First-principles data

formula; symmetry; system; theory; remark; result
rocksalt MgO; -; interstitial oxygen, net spin 0 μB at charge 0 and 1 μB at charge -1; HSE06; one charge is never the lowest (negative U); "generalized coordinate change ΔQ, charge states 0/-1 1.92 amu^½ Å; largest atom displacement on changing charge state, 0/-1 0.24 Å"
densified a-SiO₂; -; reaction Si-O + NH3 → Si-NH2 + H-O of one molecule with one Si-O bond, at one 1.62 Å bond picked as typical, with the attacked Si bonded to 4 O, and the leaving O to 2 Si at an angle of 125° to the bond; rev-vdW-DF2 on r2SCAN+rVV10 geometries; "the same calculation in r2SCAN+rVV10 missed its lab check on reaction energies; the glass is a bond-switching model; other bonds change too"; Δ_rE relative to the infinitely separated molecule and glass, negative if exoergic 1.23 eV
amorphous phase of In-Ga-Zn-O with 2:1:3 cation stoichiometry; -; "Zn atom (bonded to 4 O; 2.48 Å from the defect) at interstitial H (charge -1; as H on metal; nearest metals Zn at 1.6 Å, Zn at 1.7 Å, Ga at 2.5 Å, Zn at 2.5 Å and Ga at 3.0 Å)"; HSE06 on r2SCAN geometries; "such values missed their lab check; a learned potential made the glass; usually not the lowest form at this charge"; nuclear quadrupole coupling constant C_Q of ⁶⁷Zn 27.0 MHz
diffusion of the interstitial H along the Σ11 (113)[1-10] symmetric tilt grain boundary in fluorite NiSi2; -; -; r2SCAN; not checked against measurements; point-defect segregation energy from bulk NiSi₂ (negative if exothermic) -1.21 eV
(Al, P) co-doped monoclinic Hf₀.₅Zr₀.₅O₂ (P21/c) with 3.12% Al and 3.12% P on the cation sites; -; stress-free, one quasi-random Hf15Zr15AlPO64 cell; HSE06 on r2SCAN+rVV10 geometries; not checked against measurements; calculated band gap (counting any defect levels) 5.39 eV
tetragonal HfSiO₄; I4₁/amd; nitrogen replacing oxygen paired with antisite silicon on the hafnium sublattice, charge -2, spin 1/2, about C1 symmetry, nucleus: O with 1 Si at 1.60 Å and 1 Hf at 2.01 Å, 2.55 Å from the atom with the most spin; r2SCAN on HSE06 geometries; in a test radical the isotropic part was over 25% off the all-electron value; "¹⁷O isotropic hyperfine coupling constant -17.1 MHz; ¹⁷O anisotropic HFCC A_aniso (A∥ = A_iso + 2A_aniso) -3.41 MHz"
m-ZrO₂; -; vanadium replacing zirconium, charge +2, spin 1/2, about C1 symmetry, nucleus: V with 6 O at 1.71 to 2.35 Å, part of the defect, 2.86 Å from the atom with the most spin; PBEsol on HSE06 geometries; "transition-metal guests' couplings missed their lab check; a lower, rearranged state exists"; "Fermi contact contribution to the ⁵¹V hyperfine coupling -0.85 MHz; ⁵¹V anisotropic hyperfine coupling constant b (A_∥ = A_iso + 2b) 1.29 MHz"
rhombohedral ZnInGaO₄ (zinc indium gallium oxide); R3m; iron replacing indium, ordered model, neutral, 5 unpaired electrons, 1e20 defects/cm³, 300 K, relaxation-time approximation; HSE06 (partly with r2SCAN force constants) + T-matrix and Boltzmann transport; "the same calculation in r2SCAN missed its lab check; leaves out scattering by the defect's spin or reorientation; the real, disordered material conducts heat much less well"; MFP below which phonons contribute 50% of the lattice thermal conductivity 160 nm